{"formula": "MgP4", "sg": "P21/c", "case": "Sn-for-P substitution (Sn_P) (4-fold site), 1 of 32 replaced", "xc": "optB86b-vdW", "net spin moment of the cell [μB]": 0.953, "largest spin moment on one atom [μB]": 0.316}
{"formula": "Y3ScO6", "sg": "R-3", "case": "P-for-O substitution (P_O) (site 2 of 2), 1 of 24 replaced", "xc": "DFT-LDA", "net spin moment of the cell [μB]": 1, "largest spin moment on one atom [μB]": 0.730}